GeSiO4 (001) surface in P21/c, 9.4 Å thick film by AM05 -> ionization potential 6.88 eV
Nb5Cu in P2/m by r²SCAN -> volume 17.0 Å³ per atom
Cu2C2N2SeS in Cm by PET-OMAD-S (machine-learned potential) -> transverse speed of sound in a polycrystal 2.169 km/s, elastic Debye temperature 278.2 K
Y2HfGa2 in P4/mbm, (100) surface, 10.9 Å film by r²SCAN -> work function 3.11 eV
TiPd2Zn in I4/mmm, Zr substituting for Ti, 1 in 8 by r2SCAN+rVV10 (remark: doubtful: the average over energy may be far from the value at the Fermi level itself, and can even change the other way) -> density of states within about 0.4 eV of the Fermi level 0.689 states/eV per atom
RhAl3S6 in R-3 by r2SCAN+D3(BJ)-ATM -> formation energy -1.09 eV per atom
Mo4Se5Te3 in P1, phosphorus incorporated on the tellurium sublattice (site 1 of 3), site fraction 1/6 by HSE06+D3(BJ) -> calculated widest gap near the Fermi level 0.548 eV, calculated gap between filled and empty levels 0.000 eV
Mg3CuAl3Ge2 in P31m, Bi substituting for Ge, 1 in 6 by HISS -> density of states within about 0.4 eV of the Fermi level 0.220 states/eV per atom